{"compound": "4H-carborundum", "system": "F–vacancy complex (F(i)–Vac(Si)), Si_k site, net magnetic moment 1 μB when the charge is -2 and 0 μB when it is -3", "method": "HISS", "remark": "such values missed their lab check", "PL band width W(0 K) for hole capture by the -3 state [eV]": 0.41}